DFT results

- clean W(110), reaction [C2H6N]* + HfCl4 → Cl* + [C2H6N]HfCl3 at a full inhibitor layer of bis(dimethylamino)dimethylsilane (bound by SiMe2(NMe2)2 → SiC4H12N* + C2H6N*; 1.3 per nm²), 1.48 nm² supercell: r2SCAN+rVV10 reacting Hf-N distance at the transition state 2.05 Å, reacting Hf-Cl distance at the transition state 2.95 Å, reacting Cl-W distance at the transition state 3.39 Å, reacting N-W distance at the transition state 3.26 Å